Calculated properties

hafnium zirconate (Pc), lanthanum atom occupying a hafnium lattice site next to an aluminum atom occupying a hafnium lattice site, polar orthorhombic phase, Hf and Zr in alternate (001) planes, charge -1, spin 1/2, about C1 symmetry, nucleus: Zr with 7 O at 2.02 to 2.28 Å, 2.28 Å from the atom with the most spin by HSE06 (remark: this charge is never the stable one; the isotropic part is numerically unsure by about 3 MHz; the isotropic part lacks core polarization) → ⁹¹Zr isotropic hyperfine coupling constant 6.19 MHz
uncovered (110) surface of TiO2 with the rutile structure, ordered monolayer of the thiol C12H10S (R-SH → RS* + H*, R = biphenyl-4-yl, H* on a surface anion) by optB88-vdW on rev-vdW-DF2 geometries (remark: this kind of calculation missed its lab check; sensitive to the slab's thickness; at one density or more, not every molecule is bonded to the surface; at one density or more, protons moved, so the layer isn't quite the equation's product) → optimal packing density among 2.61, 3.49 and 5.23 (lowest energy per molecule) 2.61 molecules/nm²
[Mn(CH2N5)2(H2O)4] in water, octahedral, sextet, ligand bound by 2 ring N; ligand, in any protonation state: 5-aminotetrazolate by B3LYP-D4/C-PCM with no outer waters → shortest bond length from Mn to the ligand's ring N 2.194 Å, longest bond length from Mn to the ligand's ring N 2.204 Å, r_min(Mn–O_water) 2.239 Å, Mn–H2O bond length (max) 2.294 Å
wurtzite aluminium nitride, aluminum vacancy next to a silicon atom occupying an aluminum lattice site, N↑ − N↓ equivalent to 2 μB at q = +2 and 3 μB at q = +1, higher-lying local minimum at q = +2 by r2SCAN (remark: may be a broken-symmetry spin state; the spin is unsure; the pair isn't bound at some charges; one charge would lose its carrier to a band; such energies were too low in their lab check) → vertical emission energy for radiative electron capture at charge state +2 4.76 eV, vertical valence-band-to-defect transition energy, initial charge +2 0.15 eV
atomic H adsorbed on Al-terminated γ-TiAl(110) precovered with 7.3 I per nm², slab cell with a surface area of 1.37 nm² by rev-vdW-DF2 (remark: the surface itself rearranges; the layer rearranges into a lower form than its reference; an adsorbed state may be short-lived; the search may have missed a lower arrangement of the layer; may include a further rebuilding of the surface) → nearest surface Ti distance from adsorbate H 1.89 Å, nearest surface Al distance from adsorbate H 1.93 Å
(2×1)-reconstructed Si(100) surface with one NH2/H pair on every dimer and all NH2 on the same side of the row, etch step (*Si)2(*SiH)Si(NH2) + H2O(g) + H2O(g) → (*Si)2Si(NH2)(OH) + *SiH2 + H2O(g) (H2O breaking the Si-Si dimer bond, with a second H2O as the proton's relay), A_cell = 1.18 nm² by transition-state theory on RPBE//r2SCAN+rVV10 (remark: r2SCAN+rVV10 missed its lab check on barriers; the saddle may be that of another motion) → decadic logarithm of the barrier-crossing rate constant in s⁻¹ from the adsorbed state at 25 °C -20.8, decadic logarithm of the barrier-crossing rate constant in s⁻¹ from the adsorbed state at 250 °C -7.0
Ga2O3 with an amorphous structure, reaction Ga-O + H2 → Ga-H + H-O of one molecule with one Ga-O bond, single typical site: bond length 1.84 Å, Ga under attack with 5 O neighbors, departing O with 3 Ga neighbors and angles to the bond of 99° and 129° by r2SCAN+rVV10 (remark: not checked against measurements; a learned potential made the glass; the search is unsure in glasses with a metal) → energy of the unreacted molecule adjacent to the bond vs. the isolated molecule and guest-free glass 0.03 eV
initially clean W(110) after adsorption of 1.2 I atoms per nm², 0.85 nm² slab cell by r2SCAN+rVV10 → mean Bader charge before modification of surface W bonded to 1 I of the added atoms -0.07 e, mean net atomic charge (Bader) after modification, surface W with 1 added I neighbours 0.05 e, pre-modification average W–W back-bond distance (bonds that remain unbroken) at surface W sites that bind 1 added I 2.718 Å, mean interatomic distance along intact W–W back bonds in the modified surface, for surface W binding 1 added I 2.741 Å
4H-carborundum, carbon self-interstitial next to a sulfur atom occupying a carbon lattice site, h configuration on the C sublattice, M(q = +1) = 1 μ_B, M(q = 0) = 0 μ_B, with the q = 0 state metastable by DD-r2SCAN + one-dimensional multiphonon theory with HSE06 coupling (remark: from an extrapolated curve; such values missed their lab check badly, and real capture can be far faster) → hole-capture cross section of the 0 charge state at room temperature, direct multiphonon process 1.3e-20 cm²
cubic ruthenium monosilicide (Pm-3m), uniaxial strain ε_zz, z ⊥ (111), ε_xx = ε_yy = ε_xy = 0 by RPBE (remark: not checked against measurements; in r2SCAN an instability sets in before the peak) → σ_ideal (uniaxial strain, first true-stress peak) 30.5 GPa, nominal tensile strain at the stress maximum 48 %
cuprite (dicopper oxide), hydrogen at an interstitial site next to a sodium atom occupying a copper lattice site, charge state +1 by r2SCAN (remark: such values missed their lab check, which had only other elements) → copper 2p initial-state core-level shift (CLS) in binding energy with respect to the pristine crystal, for the one atom with the lower value among 2 inequivalent types 3.3 Å from the center of the defect 0.31 eV, initial-state Cu 2p core-level binding energy shift relative to the pristine crystal for an atom 3.3 Å from the defect center (higher value of 2 inequivalent site types at that distance) 0.51 eV, defect-induced change in the 2p binding energy of one copper atom 3.7 Å from the center of the defect (initial-state model, relative to the perfect crystal) -0.17 eV, defect-induced change in the 2p binding energy of one copper atom 3.9 Å from the center of the defect (initial-state model, relative to the perfect crystal) 0.55 eV, defect-induced change in the 2p binding energy of one copper atom 4.1 Å from the center of the defect (initial-state model, relative to the perfect crystal) 0.64 eV, Cu 2p BE(defective) − BE(pristine), initial state only, 2-atom mean for the lower-valued of 2 kinds of site at 4.9 Å from the defect centre 0.58 eV
Si-Si scission by OH⁻(aq) (Si model cluster: Si(SiH3)3-SiH3), associative pathway, 3 additional explicit waters, etchant concentration 1 mol/L by ωB97M-V/C-PCM//B3LYP-D4 (remark: this method missed its lab check; the change with temperature is unreliable) → log10(k_Eyring/s⁻¹) per bond at 80 °C with 1 mol/L etchant 3.8
gaseous SiMe(NMe2)2, name: bis(dimethylamido)(methyl)silicon by binary-encounter-Bethe (BEB) theory on G0W0 levels//ωB97X-D3(BJ) (remark: not checked against measurements) → 8 eV total electron ionisation (EI) cross-section 0.228 Å², 10 eV total electron ionisation (EI) cross-section 0.979 Å², 12 eV total electron ionisation (EI) cross-section 1.95 Å², 15 eV total electron ionisation (EI) cross-section 4.23 Å², 20 eV total electron ionisation (EI) cross-section 9.64 Å², 30 eV total electron ionisation (EI) cross-section 17.3 Å²
gas-phase dissociative ionization e⁻ + Hf(NH2)2(NMe2) → Hf(NH2)2 + NMe2⁺ (rearranged) + 2 e⁻ by r2SCAN-D4//ωB97X-D3(BJ) (remark: not checked against measurements; the spin-orbit correction may lower a closed shell slightly too much) → 0 K thermochemical threshold energy 10.10 eV
tetragonal hafnium orthosilicate (I41/amd), hydrogen at an interstitial site next to a titanium atom occupying a hafnium lattice site, charge 0, spin 1/2, about C1 symmetry, nucleus: Si with 4 O at 1.60 to 1.69 Å, 3.86 Å from the atom with the most spin by HSE06 → Voronoi spin population of the atom 0.000 electrons
gaseous Ge(OH)(hfac), name: (hexafluoroacetylacetonato)(hydroxo)germanium by G0W0@ωB97X-D3(BJ)//ωB97X-D3(BJ) → E_B of occupied level 7 (numbered from the HOMO, degenerate levels grouped) 14.6 eV, E_B of occupied level 8 (numbered from the HOMO, degenerate levels grouped) 15.3 eV, E_B of occupied level 9 (numbered from the HOMO, degenerate levels grouped) 15.6 eV, E_B of occupied level 10 (numbered from the HOMO, degenerate levels grouped) 16.2 eV, E_B of occupied level 11 (numbered from the HOMO, degenerate levels grouped) 16.2 eV, E_B of occupied level 12 (numbered from the HOMO, degenerate levels grouped) 17.0 eV
Cl adatom on Ag(110) by PBEsol (remark: the same calculation in r2SCAN+rVV10 missed its lab check on barriers) → E_d (hopping, easiest direction) 0.034 eV, hopping diffusion barrier along the second easiest direction 0.034 eV
wurtzite-phase AlN(0001) layer between two platinum (111) contacts held at the same potential, 8 cation planes thick, fcc Pt strained to fit the film, abrupt single-domain model, with 2/3 N added for each outermost cation at its top interface, at the bottom electrode by TASK on r2SCAN+rVV10 geometries (remark: the same calculation in r2SCAN+rVV10 missed its lab check; an electrode reconstructed; includes any change in the interface's bonding) → change in electron Schottky barrier height on polarization reversal (P away from minus toward the electrode) -0.01 eV
the reaction SiClI2* → SiI2* + Cl* on Si-terminated C49-TiSi2(021) (axes a < c < b) by harmonic transition-state theory on optB88-vdW//rev-vdW-DF2 (remark: the same calculation in rev-vdW-DF2 missed its lab check on barriers; an adsorbate has partly split; the surface itself rearranges) → log10 of the reverse rate constant in s⁻¹ at 300 °C, per site at unit coverages 4.5
cubic boron nitride, carbon atom occupying a nitrogen lattice site next to a carbon atom occupying a nitrogen lattice site, charge +1, spin 1/2, about C2v symmetry, nucleus: N with 4 B at 1.54 to 1.57 Å, 2.43 Å from the atom with the most spin, mean of 2 alike by HSE06 → isotropic part of the nitrogen-14 hyperfine tensor 11.1 MHz, dipolar hyperfine coupling T of ¹⁴N (A∥ = A_iso + 2T) 4.55 MHz, quadrupolar coupling constant C_Q for nitrogen-14 0.28 MHz, EFG asymmetry parameter η 0.89, Voronoi spin population of the atom 0.077 electrons, s-orbital spin population in the atom's PAW sphere 0.005 electrons
Mn at the Σ5(001) twist GB in fcc Ir, substitutional (Ir replaced), solute loading 1.35 atoms per nm² by LDA → magnetic moment of the Mn impurity 3.12 μ_B
bare (10-10)-oriented GaN surface, ordered monolayer of the amine C12H27N (R-NH2 → RNH2*, R = dodecyl) by optB88-vdW on rev-vdW-DF2 geometries (remark: not checked against measurements; a small difference, which magnifies errors; at one density or more, protons moved, so the layer isn't quite the equation's product) → reaction energy per additional molecule as coverage goes from 2.43 to 3.04 nm⁻² (negative if favourable) -4.5 eV, reaction energy per additional molecule as coverage goes from 3.04 to 4.06 nm⁻² (negative if favourable) -2.7 eV
hydroxylated monoclinic HfO2(-111), with 2.3 terminal OH and 2.3 bridging OH per nm², N atom (bonded to 2 H and C, and to Hf of the surface; donating an H bond to O) of intact adsorbed tBuNH2, coverage 0.76 per nm² by r2SCAN ΔSCF on r2SCAN+rVV10 geometries (remark: its lab check passed, but had no case like this) → N 1s BE (vs. E_vac of the adsorbate-free surface, one-point calibration to experiment) 404.17 eV
second transition state in the aqueous cleavage of the Si-O bond of Si(OH)3-OH by H3PO4, no further explicit waters, etchant at 1 mol/L, associative path; at this point: Si-O breaks by ωB97M-V/SMD//B3LYP-D4 → Wiberg bond index of the Si–O bond to the leaving group 0.10, IAO net charge q(Si) of the central atom 1.94 e, IAO partial charge of the leaving oxygen atom -0.77 e
wurtzite zinc(II) oxide (P63mc), gold atom occupying a zinc lattice site, most stable geometry for each charge state by DD-r2SCAN (remark: not checked against measurements) → relaxation volume of the defect with charge 0 7.0 Å3, rate of change of formation energy with (001) in-plane biaxial tensile strain at charge 0 -131 meV/%, strain sensitivity of the defect formation energy under [100] uniaxial tensile stress, signed minimum over orientations (q = 0) -72 meV/%, dE_f/dε for uniaxial stress ∥ [100] (ε > 0 in tension, q = 0, max. over orientations) -18 meV/%
gas-phase dissociative electron attachment e⁻ + MgCp(SiH3) → MgCp⁻ + SiH3 by ωB97M-V//ωB97X-D3(BJ) (remark: not checked against measurements) → 0 K thermochemical threshold energy 1.69 eV
indium zinc oxide (amorphous, 1 In per 2 Zn), Zn atom (bonded to 4 O; 2.63 Å from the defect) at interstitial H (charge -1; as a hydroxyl; nearest metals Zn at 2.2 Å, Zn at 2.2 Å, Zn at 2.6 Å, In at 2.7 Å and In at 2.9 Å) by r2SCAN (remark: such values missed their lab check; a learned potential made the glass; it may ionize in a larger cell; metals trap two of the electrons, and in HSE06 such forms are almost never as stable as charge +1) → C_Q (e²qQ/h) of ⁶⁷Zn -20.0 MHz, EFG asymmetry parameter η 0.89
TiN (100) (bare starting surface, added chlorine coverage 2.8 nm⁻²), recoil ejection of TiCl from the surface, center-of-mass impulse on TiCl along the outward normal, with its Ti atom 2.31 Å below the highest atom and 5 Ti-N bonds to the substrate, cell area 0.71 nm², T = 0 K by r2SCAN+rVV10 on r2SCAN geometries (remark: not checked against measurements) → neutral TiCl removal energy at frozen geometry 8.54 eV
Sb adatom on Cu(110) by transition-state theory on PBEsol with r2SCAN+rVV10's prefactor (remark: the same calculation in r2SCAN+rVV10 missed its lab check on barriers) → single-path hopping rate in the most favorable direction at 25 °C 3.6e+06 s⁻¹, single-path hopping rate in the most favorable direction at 100 °C 5.1e+07 s⁻¹, single-path hopping rate in the most favorable direction at 250 °C 1e+09 s⁻¹, single-path hopping rate in the most favorable direction at 400 °C 5.4e+09 s⁻¹
[Pt(OH)4(H2O)2](aq) + C2H5NO2 ⇌ [Pt(C2H4NO2)(OH)3(H2O)](aq) + 2 H2O, ligand, in any protonation state: glycinate by ωB97M-V/SMD//B3LYP-D4 with 12 explicit outer waters plus a DLPNO-CCSD(T) correction found without them (remark: not checked against measurements, and ωB97M-V/SMD's mean absolute error on binding constants is 2.5 log units) → log_10 K (25 °C) 13.4
amorphous SiO2 with 4.1 OH per nm², band of the antisymmetric Si-C stretch of CH3 bonded to Si (mixed with the skeletal bend at Si bonded to two C, Cl and O; one mode per cell) at the reacting site after the step O-H* + SiMe3Cl → O-SiMe2Cl* + CH4, 1.5 nm² cell by r2SCAN+rVV10 (remark: one small patch, and a learned potential made the glass; the product may have lower forms) → average length of the stretching bonds 1.841 Å, k_∥ (Cartesian, interatomic, along the bond) 16.5 eV/Å², participation of the named motion in the band 63 %
surface reaction NH3* + O* ⟶ NH2* + OH* on the Al/Ru-terminated RuAl(110) slab by r2SCAN+rVV10//rev-vdW-DF2 (remark: not checked against measurements; the slab's lower magnetic state isn't used) → ΔE_rxn (species adsorbed separately) 0.44 eV